Task: estimate the rev-vdW-DF2 result for the elementary step SiHCl2* + * → SiCl2* + H* on NbSi2(10-12) with Si termination (remark: not checked against measurements).
Answer: reaction energy for separately adsorbed reactants and products -0.21 eV

Q: What does RPBE//rev-vdW-DF2 give for the reaction chd* → cyclo[CH2CHCHCHCHCH]* + H* on Si-terminated C54-TiSi2(111) (chd: 1,3-cyclohexadiene) (remark: not checked against measurements)?
A: The reaction energy for separately adsorbed reactants and products is 0.17 eV.

Q: What does RPBE//rev-vdW-DF2 give for the H-transfer step from adsorbed RuHCl(CO)3 to the Ru(0001) surface, RuHCl(CO)3* → RuCl(CO)3* + H* (remark: this method puts whole depositions too far uphill; a ligand is bound by another atom than usual)?
A: The reaction energy for separately adsorbed reactants and products is -0.52 eV.

Q: What does rev-vdW-DF2//r²SCAN+rVV10 give for the reaction MoO2Cl2 → MoOCl2* + O* at a full inhibitor layer of acetic acid (bound by AcOH → C2H3O2* + ½ H2; 7.4 per nm²) on W(110) (clean surface) (cell footprint 1.48 nm²) (remark: not checked against measurements; the inhibitors move aside, over an unknown barrier)?
A: The ΔE_rxn (separated reactants → adsorbed products) is 0.97 eV.

Q: What does optB88-vdW//rev-vdW-DF2 give for N loss from adsorbed CH2N to give CH2* and N* on β-Mo2N(001) with Mo/N termination (remark: not checked against measurements)?
A: The reaction energy for separately adsorbed reactants and products is -0.28 eV.

Task: estimate the optB88-vdW//rev-vdW-DF2 result for the reaction Ir(acac)3* + O* → Ir(acac)2* + CH3C(O)2CHC(CH3)O* on Ir(211) (acac: acetylacetonate) (remark: this method puts whole depositions too far uphill).
Answer: reaction energy for separately adsorbed reactants and products -1.84 eV

Task: estimate the rev-vdW-DF2 result for decomposition of adsorbed Rh(CO)2 to adsorbed Rh(CO) and adsorbed CO on the Rh(111) surface (remark: this method puts whole depositions too far uphill).
Answer: reaction energy for separately adsorbed reactants and products 0.16 eV

Task: estimate the rev-vdW-DF2 result for the reaction SiCl2SiCl3* → SiCl3* + SiCl2* on Si-terminated IrSi(011) (axes b < a < c) (remark: not checked against measurements).
Answer: reaction energy for separately adsorbed reactants and products -1.36 eV

Task: estimate the optB88-vdW//r²SCAN+rVV10 result for the reaction O-H* + Hf(OiPr)4 → O-Hf(OiPr)3* + iPrOH (Hf(OiPr)4 = tetraisopropoxohafnium) at a full inhibitor layer of bis(dimethylamino)dimethylsilane (bound by SiMe2(NMe2)2 + H* → SiC4H12N* + C2H7N; 2.1 per nm²), less one molecule per cell, on amorphous SiO2 with 4.1 OH per nm² (1.45 nm² cell) (remark: not checked against measurements; one patch of a glass that a learned potential made; the reference layer relaxed to a lower form; the slab has a lower form).
Answer: ΔE_rxn (separated reactants → adsorbed products) -2.18 eV

Q: What does RPBE//rev-vdW-DF2 give for the decomposition of adsorbed Al(N(CH3)2)(acac) to adsorbed Al(acac) and N(CH3)2 fragments on RhAl(110) with Al/Rh termination (acac: acetylacetonate) (remark: this method puts whole depositions too far uphill)?
A: The reaction energy for separately adsorbed reactants and products is 0.40 eV.

Q: What does optB88-vdW//r²SCAN+rVV10 give for the reaction SiH3Me → SiH2Me* + H* (SiH3Me = methylsilane) on clean p(2×2)-reconstructed Ge(100) surface with asymmetric dimers (cell footprint 1.28 nm²) (remark: not checked against measurements)?
A: The ΔE_rxn (separated reactants → adsorbed products) is -1.27 eV.

Q: What does PBE0-D3(BJ) on r²SCAN+rVV10 geometries give for the reaction Si-N + NH3 → Si-NH2 + H-N of one molecule with one Si-N bond in non-crystalline Hf2Si2O5N2 (at one 1.78 Å bond picked for a low transition state and for a low product, with the attacked Si bonded to 3 O and 1 N, and the leaving N to 3 Si at angles of 116° and 120° to the bond) (remark: the same calculation in r2SCAN+rVV10 missed its lab check on reaction energies; a learned potential made the glass; other bonds change too; the search is unsure in glasses with a metal)?
A: The ΔE_r with respect to the isolated gas molecule and the empty glass host (exothermic if < 0) is -1.54 eV.

Q: What does r²SCAN+rVV10 give for the reaction O-H* + RuO4 → O* and (RuO4·H)* on amorphous WO3 with 4.1 OH/nm² (model of the native oxide on W) (cell footprint 1.46 nm²) (remark: not checked against measurements; one patch of a glass that a learned potential made)?
A: The ΔE_rxn (separated reactants → adsorbed products) is 0.40 eV.

Task: estimate the rev-vdW-DF2 result for the elementary step CH3Cl* + * → CH3* + Cl* on NiSi2(111) with Si termination (remark: not checked against measurements).
Answer: reaction energy for separately adsorbed reactants and products -2.13 eV

Q: What does r²SCAN+rVV10 give for the reaction Cl* + H* → HCl(g) (recombinative desorption) at neighbouring atoms of two dimers in one row (Si-Cl and Si-H) on Ge(001)-(2×1) with its surface layer replaced by Si, otherwise H-covered (cell cross-section 2.56 nm² parallel to the surface) (remark: not checked against measurements; a state with two lone dangling bonds may have a lower, spin-polarized form)?
A: The overall reaction energy, products separated is 3.14 eV, the reaction energy, final state = products on the surface before desorption is 2.96 eV and the E_des of the gaseous product is 0.18 eV.

Task: estimate the optB88-vdW//rev-vdW-DF2 result for the reaction TaCp(CO)3* → Ta(CO)3* + (Cp)* on Al-terminated Al3Ta(110) (remark: this method puts whole depositions too far uphill).
Answer: reaction energy for separately adsorbed reactants and products 0.18 eV